Simulation summary

HSE06 predicts that Rh₂SrSiGe (#107) has a lowest zone-centre optic mode frequency (negative when imaginary) of 130.9 cm^-1.
PET-OMAD-S (machine-learned potential) gives Ga7AsSb6 (I-4m2) a lowest zone-centre optic mode frequency (negative when imaginary) of 35.14 cm^-1.
PBEsol predicts that InCr₂NbB₄ (#47) has a lowest zone-centre optic mode frequency (negative when imaginary) of 90.85 cm^-1.
SevenNet-0+D3(BJ) (machine-learned potential) predicts that HgBa₂Se₂F₂ (#115) has a lowest zone-centre optic mode frequency (negative when imaginary) of 32.28 cm^-1.